First-principles data

PBEsol on rescaled r²SCAN geometries gives a freestanding [111]-oriented nanowire, 0.59 nm in diameter, of cubic PtAl (P2_13) (16 atoms per unit cell, composition Al8Pt8) (remark: not checked against measurements; partly reconstructed from the ideal cut) an excess energy with respect to bulk at 0 K of 1.241 eV/atom and a (E − E_bulk)/A at 0 K (A the nominal surface area) of 2.03 J/m2. r2SCAN predicts that a freestanding (110) thin film (t = 1.12 nm) of cubic molybdenum (Im-3m) (5 monolayers) (remark: not checked against measurements) has an excess energy with respect to bulk at 0 K of 0.533 eV/atom and a (E − E_bulk)/A at 0 K (A the nominal surface area) of 3.03 J/m2. RPBE on rescaled r²SCAN geometries predicts that a freestanding (100) thin film (t = 1.75 nm) of cubic cobalt monosilicide (P2_13) (32-atomic-layer slab, Co/Si termination on both sides, each cut 1.32 Å above the adjacent Co/Si layer) (remark: not checked against measurements) has an excess energy with respect to bulk at 0 K of 0.180 eV/atom and a (E − E_bulk)/A at 0 K (A the nominal surface area) of 2.32 J/m2. r2SCAN gives a freestanding [100]-oriented nanowire, 1.01 nm in diameter, of tetragonal tantalum arsenide (I4_1md) (16 atoms per unit cell, composition Ta8As8) (remark: not checked against measurements; partly reconstructed from the ideal cut) an excess energy with respect to bulk at 0 K of 0.772 eV/atom and a (E − E_bulk)/A at 0 K (A the nominal surface area) of 1.80 J/m2. r2SCAN gives a freestanding [110]-oriented nanowire, 0.48 nm in diameter, of cubic ruthenium monosilicide (Pm-3m) (6 atoms per unit cell, composition Ru3Si3) (remark: not checked against measurements) an excess energy with respect to bulk at 0 K of 1.614 eV/atom and a (E − E_bulk)/A at 0 K (A the nominal surface area) of 2.50 J/m2. r2SCAN gives a freestanding [110]-oriented nanowire, 0.83 nm in diameter, of cubic niobium metal (Im-3m) (14 atoms/cell) (remark: not checked against measurements; magnetic here, unlike the bulk, perhaps spuriously) an excess energy with respect to bulk at 0 K of 1.347 eV/atom and a (E − E_bulk)/A at 0 K (A the nominal surface area) of 2.46 J/m2. RPBE on rescaled r²SCAN geometries predicts that a freestanding (11-20) thin film (t = 1.17 nm) of hexagonal tantalum mononitride (P-6m2) (8 monolayers) (remark: not checked against measurements) has an excess energy with respect to bulk at 0 K of 0.330 eV/atom and a (E − E_bulk)/A at 0 K (A the nominal surface area) of 2.83 J/m2. RPBE on rescaled r²SCAN geometries predicts that a freestanding (11-20) thin film (t = 0.69 nm) of hexagonal osmium (P6_3/mmc) (5 monolayers) (remark: not checked against measurements) has an excess energy with respect to bulk at 0 K of 0.971 eV/atom and a (E − E_bulk)/A at 0 K (A the nominal surface area) of 3.73 J/m2.